Simulation summary

a Mg3HgSTe3(11-20) slab [P3m1, #156] (6.7 Å thick layer) was studied in DFT-PBEsol, where its conduction band minimum below the vacuum level equals 3.6 eV. Within DFT-PBEsol, the In_{Al} defect (11-fold site) in Pt2Al3 [P-3m1, #164] (1 of 18 replaced) is found to have a density of states N(E) averaged over approximately E_F ± 0.4 eV of 0.191 states/eV per atom. Within DFT (LDA), a free-standing 2D crystal of MoSTe [P3m1, #156] (number of layers: 1) (remark: doubtful) is found to have a conduction band minimum below the vacuum level of 5.0 eV. A free-standing 2D crystal of SiS2 [P42/nmc, #137] (number of layers: 1) was studied in PBE+D3(BJ), where its cleaving energy equals 0.3 J/m^2. a MgRuN2(11-20) slab [R3m, #160] (9.8 Å thick layer) was studied in SevenNet-l3i5 (machine-learned potential), where its surface formation energy equals 0.6 J/m^2. Within DFT-r2SCAN, PtPdGeSi [Pmn21, #31] is found to have a ΔE_f of -0.5 eV atom⁻¹. Experimentally, bulk GaCuO2 (phase not stated) has an optical gap of 3.6 eV (direct absorption edge, at F and L points). a 2H-GaCuO2(10-10) slab [P63/mmc, #194] (7.9 Å thick layer) was studied in HSE06+D3(BJ), where its calculated band gap equals 1.9 eV. The neutral As_{Ta} defect (next to 2 As and 4 P) in ordered TaAs0.5P0.5 [Imm2, #44] (supercell size: 36 atoms, reference: pure elements) was studied in DFT-PBEsol (remark: doubtful: it includes the strain energy of another functional's geometry), where its defect formation enthalpy ΔH_f equals 3.6 eV. an OsSbS(001) slab [P21/c, #14] (5.8 Å thick layer) was studied in DFT-PBEsol, where its mean nearest-neighbour (NN) spacing equals 2.360 angstrom, its vertical distance between the film's topmost and bottommost nuclei equals 3.952 angstrom and its minimum interatomic distance equals 2.249 angstrom. Within DFT-r2SCAN, Li8Na4HgPb3 [Pm-3m, #221] (remark: doubtful) is found to have a formation energy referenced to the Fm-3m phases of Li2NaPb and Li2NaHg of -10.39 meV per atom. Within DFT-r2SCAN, a LiAg2Cd(110) slab [Fm-3m, #225] (6.9 Å thick layer) (remark: doubtful) is found to have a density of states N(E) averaged over approximately E_F ± 0.2 eV of 0.356 states/eV per atom. The (010) surface of PdNiSi2 [P21/m] (6.7 Å film) was studied in DFT (LDA), where its vacuum work function equals 4.9 eV. Within rev-vdW-DF2, a free-standing 2D crystal of Ge2PBr [Pmn21, #31] (2 ML) is found to have an ionization potential of 5.7 eV. The neutral v_{In} defect (next to 8 Ta) in Ta6In5 [P63/mmc, #194] (44-atom simulation cell) was studied in DFT-PBE (remark: doubtful: the average over energy may be far from the value at the Fermi level itself, and can even change the other way), where its density of states N(E) averaged over approximately E_F ± 0.4 eV equals 0.558 states/eV per atom. Experiment gives Mn (I-43m) a work function of 3.83 eV (average of many determinations). Within revPBE, a Mn(001) slab [P4132, #213] (7.4 Å thick layer) (remark: doubtful) is found to have a vacuum work function of 4.3 eV. Within AM05, O substituting for C (next to 3 Nb and 2 Ta) in TaNbC2 [P-6m2] (25% O) is found to have a density of states N(E) averaged over approximately E_F ± 0.4 eV of 0.502 states/eV per atom. Within vdW-DF-cx, BiPd [P63/mmc, #194] is found to have a density of states N(E) averaged over approximately E_F ± 0.4 eV of 0.482 states/eV per atom. Within DFT-r2SCAN, a PbBi(110) slab [P4/mmm, #123] (7.5 Å thick layer) is found to have a vacuum work function of 4.0 eV. a Ge2Sb2Te5(010) slab [Cm, #8] (12.2 Å thick layer) was studied in DFT-HSE06, where its conduction band minimum below the vacuum level equals 4.1 eV. The neutral v_{Hf} defect (site 3 of 3) in ordered Hf0.75Ti0.25S2 [P2/m, #10] (supercell size: 24 atoms, reference: pure elements) was studied in PBE+D3(BJ) (remark: doubtful), where its defect formation enthalpy ΔH_f equals 9.1 eV. Experimentally, AlAs (F-43m) has an ionisation energy of 6 eV. Within DFT-PBEsol, a WZ AlAs(11-20) slab (10.0 Å thick layer) is found to have an ionization potential of 5.5 eV. Within r²SCAN+D3(BJ), the I_{Te} defect in HfZrSe2Te2 [P2/m, #10] (1 of 8 replaced) is found to have a density of states N(E) averaged over approximately E_F ± 0.4 eV of 0.279 states/eV per atom. Within revTPSS, a thin (11-20)-oriented layer of AlN (around 8 Å in thickness) is found to have an ionization potential of 5.6 eV. Hf7ZrCN7 [P1, #1] was studied in DFT-r2SCAN, where its unit cell dimension a equals 3.162 angstrom, its lattice parameter b equals 5.474 angstrom and its unit cell dimension c equals 11.34 angstrom.